First-principles data

Q: What does r2SCAN+rVV10 give for 1L-NbOBr₂ in the NbOI₂-type phase (at +4% strain along the metal-oxygen chain axis with the other axis held, uniform polarization reversal at fixed lattice, s is the path length over all atoms) (remark: not checked against measurements)?
A: The polar displacement of the metals along the metal-oxygen chain axis at s = 0.11 Å is 0.22 Å, the polar displacement of the metals along the metal-oxygen chain axis at s = 0.18 Å is 0.18 Å, the polar displacement of the metals along the metal-oxygen chain axis at s = 0.27 Å is 0.12 Å, the polar displacement of the metals along the metal-oxygen chain axis at s = 0.41 Å is 0.02 Å and the polar displacement of the metals along the metal-oxygen chain axis at s = 0.51 Å is 0.00 Å.